Simulation summary

| Compound | Symmetry | Functional | Remark | Result |
|---|---|---|---|---|
| LiAgPbMnCl<sub>6</sub> | #146 | PBEsol+SOC | - | largest single-site spin moment (m<sub>max</sub>) 4.422 μB; magnitude of the largest atomic orbital magnetic moment 0.005 μB |
| V<sub>4</sub>MnIr<sub>5</sub> | #123 | GAM | doubtful | largest single-site spin moment (m<sub>max</sub>) 3.841 μB |